First-principles data

Within r²SCAN+rVV10, orthorhombic Ba₂PtPdPb₄ (#38) (remark: doubtful: it includes the strain energy of another functional's geometry) is found to have a formation energy of -0.66 eV per atom.
Fe3Sn2 (R-3m) was studied in r2SCAN meta-GGA (remark: doubtful: it includes the strain energy of another functional's geometry), where its formation energy equals 0.08 eV per atom.
Within BEEF-vdW, orthorhombic Y₂Sc₂BiS₃ (#65) is found to have a formation energy of -1.59 eV per atom.
monoclinic ZrSn₂S₃Se₃ (#8) was studied in MACE-MPA-0+D3(BJ) (machine-learned potential), where its formation energy equals -0.77 eV per atom.
Within BEEF-vdW, tetragonal RbKSc₂P₂O (#107) is found to have a formation energy of -1.51 eV per atom.
cubic In₃S₄ (#227) was studied in r2SCAN meta-GGA, where its formation energy equals -0.70 eV per atom.
Within DFT-LDA, orthorhombic FeCoPtNi (#47) (remark: doubtful: it includes the strain energy of another functional's geometry) is found to have a formation energy of -0.09 eV per atom.
cubic Mg₂NiAg (#225) was studied in SCAN, where its formation energy equals -0.16 eV per atom.
Within TPSS, orthorhombic Sc₂CoNiZn₂ (#51) (remark: doubtful: it includes the strain energy of another functional's geometry) is found to have a formation energy of -0.35 eV per atom.
Within DFT (PBEsol), tetragonal Co₂WSi₃ (#115) is found to have a formation energy of -0.44 eV per atom.
Within MACE-MPA-0 (machine-learned potential), monoclinic CrFe₃N₄ (#7) is found to have a formation energy of -0.17 eV per atom.
orthorhombic Zr₃GeN (#63) was studied in PET-OMAD-S (machine-learned potential), where its formation energy equals -1.32 eV per atom.
Within r2SCAN meta-GGA, orthorhombic Ti₅Ga₃ (#65) is found to have a formation energy of -0.44 eV per atom.
Within DFT (PBEsol), Ba6NiZn (P-31c) is found to have a formation energy of 0.01 eV per atom.
Within r2SCAN meta-GGA, tetragonal PtNi₈ (#139) is found to have a formation energy of -0.03 eV per atom.
Within TPSS, Ge4SiC5 (R3m) (remark: doubtful: it includes the strain energy of another functional's geometry) is found to have a formation energy of 0.79 eV per atom.
TaVTi2Se8 (P-1) was studied in optB88-vdW (remark: doubtful: it includes the strain energy of another functional's geometry), where its formation energy equals -1.02 eV per atom.
Within SevenNet-l3i5 (machine-learned potential), tetragonal KNi₂Se₂ (#139) is found to have a formation energy of -0.54 eV per atom.
Within PET-OMat-S (machine-learned potential), AgCuHgGeS4 (Ama2) is found to have a formation energy of -0.17 eV per atom.
Within r2SCAN meta-GGA, tetragonal Cu₅Sn₄ (#139) is found to have a formation energy of 0.20 eV per atom.
Within MACE-MPA-0 (machine-learned potential), orthorhombic AgAuBi₈ (#21) is found to have a formation energy of 0.04 eV per atom.
hexagonal Ta₂WN₃ (#174) was studied in PET-OMat-S (machine-learned potential), where its formation energy equals -0.82 eV per atom.
Within HSE06 hybrid DFT, Tl2ZnS2 (Ibam) (remark: doubtful: it includes the strain energy of another functional's geometry) is found to have a formation energy of -0.51 eV per atom.
monoclinic Ge₂HfCl₇F (#8) was studied in r²SCAN+rVV10, where its formation energy equals -1.67 eV per atom.
rhombohedral MnPd₂Al₄ (#166) was studied in DFT (PBEsol), where its formation energy equals -0.60 eV per atom.
Fe3Zn (I4/mmm) was studied in r2SCAN meta-GGA (remark: doubtful: it relaxed to a cell whose proportions differ from the given one's by over 8%), where its formation energy equals 0.04 eV per atom.
Within PET-OMat-S (machine-learned potential), orthorhombic MgNiAg₄Si₂S₈ (#38) is found to have a formation energy of -0.47 eV per atom.
Within HSE06 hybrid DFT, trigonal Li₂ThN₂ (#164) is found to have a formation energy of -1.11 eV per atom.
monoclinic Nb₂ReS₃Se₃ (#8) was studied in r²SCAN+rVV10, where its formation energy equals -1.00 eV per atom.
L12 ScPd₃ (#221) was studied in rVV10, where its formation energy equals -0.84 eV per atom.
Within MS2, tetragonal MgInAlTe₄ (#82) (remark: doubtful: it includes the strain energy of another functional's geometry) is found to have a formation energy of -0.57 eV per atom.
ZnTiN2 (I-42d) was studied in DFT (PBEsol), where its formation energy equals -0.96 eV per atom.